First-principles data

| Formula | Space group | Case | lab value | Theory | Remark | Result |
|---|---|---|---|---|---|---|
| the gas-phase reaction Mo(PF3)3 → Mo(PF3)2 + PF3 | - | - | - | a collision-limit estimate on PBE0-D3(BJ) | not checked against measurements; a ground state's spin is unsure | upper limit of log10 k∞ (k∞ in s⁻¹) at 200 °C -8.3; upper limit of log10 k∞ (k∞ in s⁻¹) at 300 °C -3.2; upper limit of log10 k∞ (k∞ in s⁻¹) at 400 °C 0.4 |
| Ti2AlN | P63/mmc | interstitial Co | - | r2SCAN | - | partial charge on cobalt from Bader analysis -3.06 e; local magnetic moment on Co 0.69 μ_B; Ω_rel 8.2 Å3; minimum Co-Al distance 2.18 angstrom; minimum Co-Ti distance 2.58 angstrom |
| the reaction AlH2(Me-amd)* → AlH2* + Me-amd* on Al/Rh-terminated RhAl(110) | - | Me-amd: N,N'-dimethylacetamidinate | - | harmonic transition-state theory on optB88-vdW//rev-vdW-DF2 | the same calculation in rev-vdW-DF2 missed its lab check on barriers; only an estimate, as no saddle converged; further bonds break past the saddle | log10 k_fwd (s⁻¹) at 200 °C -8.4; log10 k_fwd (s⁻¹) at 300 °C -4.9; log10 k_fwd (s⁻¹) at 400 °C -2.5; log10 k_b (s⁻¹ per site, unit coverages) at 300 °C 4.8; log10 γ at 300 °C, γ = reaction probability per gas-surface collision 0.0 |
| Al₂O₃ (amorphous) | - | reaction Al-O + HF → Al-F + H-O of one molecule with one Al-O bond, attack on the Al of an AlO5 unit at one 1.88 Å bond chosen for a low saddle point, leaving O shared by 3 Al at 94° and 131° to that bond | - | r2SCAN+rVV10 | a learned potential made the glass; other bonds change too | ΔZPE of the pre-reaction complex (vs. free molecule + bare glass) 0.05 eV; ΔZPE of reaction (vs. free molecule + bare glass) 0.10 eV |
| the gas-phase ion-pair formation e⁻ + BMe(OtBu) → B(OtBu)⁺ (as loosely held pieces) + CH3⁻ + e⁻ | - | - | - | r2SCAN-D4//ωB97X-D3(BJ) | not checked against measurements | thermochemical threshold E_th(0 K) 10.42 eV |
| N1 Ti1 | Fm3̄m | lithium impurity atoms dissolved, chemical potentials bounded by the elemental phases or spontaneous vacancy formation, competing compounds not considered | - | PBEsol on r2SCAN geometries | not checked against measurements | equilibrium interstitial diffusion activation energy Q in the Ti-rich limit, measured from its lowest-energy site 5.25 eV; equilibrium interstitial diffusion activation energy Q in the N-rich limit, measured from its lowest-energy site 7.79 eV |
| bare Rh(111) | - | ordered monolayer of the thiol C12H26S (R-SH → RS* + ½ H2, R = dodecyl) | - | BEEF-vdW on rev-vdW-DF2 geometries | not checked against measurements; a small difference, which magnifies errors | energy change per molecule added on taking the packing density from 4.02 to 4.60 per nm² (negative if energy is released) -2.2 eV; energy change per molecule added on taking the packing density from 4.60 to 5.36 per nm² (negative if energy is released) -2.5 eV |
| reaction Hacac* → acac* + H* on Al-terminated RuAl(100) | - | Hacac: acetylacetone (enol), acac: acetylacetonate | - | optB88-vdW//rev-vdW-DF2 | not checked against measurements | surface reaction energy ΔE, each adsorbate in its own cell -0.18 eV |
| [FeF₃(H₂O)₃]⁰(aq) | - | octahedrally coordinated, sextet spin state | - | B3LYP-D4/C-PCM with no outer waters | - | bond distance R(Fe–F) 1.870 angstrom; distance between iron and the coordinated water oxygen 2.180 angstrom |
| the gas-phase reaction Al(CH3CH(CH2)CH3)2(dmap) → Al(CH3CH(CH2)CH3)(dmap) + CH3CH(CH2)CH3 | - | dmap: 1-dimethylamino-2-propoxide | - | rev-vdW-DF2//PBE0-D3(BJ) | not checked against measurements | ΔH_r(T = 298 K) 321.2 kJ mol⁻¹ |
| Au | - | - | - | TASK | not checked against measurements | Sharvin conductance per unit area through the (001) plane 0.871 ×10¹⁵ S/m²; Sharvin conductance per unit area through the (110) plane 0.906 ×10¹⁵ S/m²; Sharvin conductance per unit area through the (111) plane 0.849 ×10¹⁵ S/m²; average Sharvin conductance per unit area over all plane orientations 0.883 ×10¹⁵ S/m² |
| Al3 Zr1 | I4/mmm | (1 0 1) face, outer planes as cut: Zr/Al/Al/Al at depths of 0.0/0.5/1.0/1.5 Å, axes: 4.0 × 4.0 × 17.3 Å | Al3 Zr1 (phase not stated): work function = 3.31 eV (1400 K, approximate) | RPBE//rev-vdW-DF2 | not checked against measurements | work function Φ 3.4 eV |
| Au3 Zr1 | Pmmn | a < b setting | - | r2SCAN+SOC + Boltzmann transport | the same calculation in r2SCAN missed its lab check | λ_a at 295 K, electron mean free path from (ρλ)_a/ρ_ph,a 4.79 nm; electron mean free path λ along b at 295 K, from the ρλ product and the phonon-limited resistivity 4.05 nm; c-axis electron mean free path at 295 K, ρλ/ρ_ph 4.18 nm; a-axis electron mean free path at 295 K (current-weighted average) 5.23 nm; current-weighted average electronic mean free path in the b direction at 295 K 4.62 nm; λ_e along c (current-weighted, T = 295 K) 4.60 nm |
| wurtzite GaN | P63mc | P on N's site, charge +1, spin 1/2, about C1 symmetry, nucleus: Ga with 3 N at 1.93 Å and 1 P at 2.23 Å, 2.23 Å from the atom with the most spin | - | DD-PBE0 on HSE06 geometries | the isotropic part lacks core polarization | ⁶⁹Ga isotropic hyperfine coupling -43.9 MHz; ⁶⁹Ga anisotropic hyperfine parameter b (A∥ = a + 2b) -1.59 MHz |
| amorphous InGaZnO4 of low density (5.53 g/cm³) | - | O atom (bonded to 3 In and 1 Ga at 1.90 to 2.32 Å), defect-free, quenched sample 1 | - | r2SCAN | such values missed their lab check; a learned potential made the glass | ¹⁷O quadrupolar coupling constant C_Q -2.88 MHz; electric-field-gradient (EFG) asymmetry η 0.75 |
| bare W(110) slab | - | Mo(CO)6 adsorbed on a full inhibitor layer of benzotriazole (bound by benzotriazole → C6H5N3*; 2.0 per nm²), 1.48 nm² supercell, gas pressure 10 Pa | - | transition-state theory on r2SCAN+rVV10 | not checked against measurements; with estimated vibrations | log10 of the equilibrium fractional coverage by the intact molecule at 250 °C, ignoring reactions -9.2 |
| PbTiO₃ crystallized in a perovskite lattice | - | (001) film at +3% biaxial strain, space group Pmc21 | - | r2SCAN+rVV10 | not checked against measurements; functionals give different space groups | O-projected weight of the valence band edge 0.65; Pb-projected weight of the valence band edge 0.34; Ti weight at the conduction band minimum (CBM) 0.91; O weight at the conduction band minimum (CBM) 0.09 |
| gas-phase dissociative ionization e⁻ + Te(NMe2)(OH) → Te(NMe2)⁺ + OH + 2 e⁻ | - | - | - | CCSD(T)//ωB97X-D3(BJ) | not checked against measurements | thermochemical threshold E_th(0 K) 10.14 eV |
| amorphous In-Ga-Zn oxide (In:Ga:Zn = 1:3:2) | - | Ga atom (with a share of the trapped electrons; neighbours O at 1.88, 1.91 and 1.91 Å; nearest metal In at 2.60 Å; 4.47 Å from the defect) at interstitial H (charge -1; as a hydroxyl; nearest metals Zn at 2.4 Å, In at 2.7 Å, Ga at 2.7 Å, Zn at 2.7 Å and In at 2.8 Å) | - | r2SCAN ΔSCF | not checked against measurements; a learned potential made the glass; metals trap two of the electrons, and in HSE06 such forms are almost never as stable as charge +1; includes a lasting rearrangement of the glass; without the cell's charged background, about 0.2 eV higher per unit of positive charge | gallium 2p core-level binding energy minus its mean value in the film without defects -0.73 eV |
| Si0.5Ge0.5(100)-(2×1), with one H on each dimer atom | - | etch step (*Ge)(*GeH)(*Si)SiH + HCl(g) → (*Ge)(*GeH)(*Si)SiCl + H2(g) (HCl replacing H), at a site where one Si atom starts bonded to H at 1.49, Si at 2.36, Ge at 2.40, Ge at 2.45 Å, 1.22 nm² cell | - | rev-vdW-DF2//r2SCAN+rVV10 | r2SCAN+rVV10 missed its lab check on barriers; one random arrangement of the alloy | reaction barrier with respect to the adsorbed reactant 1.13 eV; transition-state energy relative to the separated reactants 0.98 eV; reverse activation energy from the adsorbed products 1.88 eV; maximum energy climb along the path through desorption, from any state to a later one 1.13 eV |
| Nb1 Si2 | P6₂22 | disorder due to antisite defects, S_LRO = 0.90, versus 1 for the ordered crystal and 0 for random site occupancy | - | PBEsol | - | typical nearest-neighbor distance d(Nb–Nb) 3.20 angstrom; typical interatomic distance from niobium to the closest silicon atom 2.60 angstrom; typical nearest-neighbor distance d(Si–Si) 2.56 angstrom |
| reaction Ti(CH3C(CH2)CH3)CpCl2* → TiCpCl2* + CH3C(CH2)CH3* on Al-terminated γ-TiAl(110) | - | - | - | rev-vdW-DF2 | this method missed its lab check; no saddle, as the path falls straight to the products | E_a along the proposed path (from the adsorbed reactant) 0.17 eV |
| Si_3≡Si• + H near the Al₂O₃/Si(001) interface | - | 0.6 Å above the lower Si(001)/Al₂O₃ interface, in the Si, interface 2 | - | HSE06 | one site in one model; a lower structure may be missing; this method missed its lab check | energy released on trapping interstitial hydrogen from 7.9 Å inside the silicon (positive if bound, Fermi energy at the silicon valence band top) 2.08 eV; energy released on capture of an interstitial H atom from 7.9 Å inside the Si with the Fermi level midway between the VBM and CBM of Si 2.67 eV; H binding energy referenced to an interstitial site 7.9 Å inside the Si (Fermi energy at the CBM of Si, positive if favorable) 2.17 eV |
| amorphous SiO₂ with 4.1×10¹⁴ OH/cm² | - | reaction OH* + pyrrole → NC4H4* + H2O, supercell area of 1.45 nm² | - | r2SCAN+rVV10 | this method missed its lab check on barriers; an approximate top, which may be no true saddle; one patch of a glass that a learned potential made; the adsorbed and transition states count from slightly different forms of the surface; the slab has a lower form | energy barrier with respect to the adsorbed state 1.71 eV |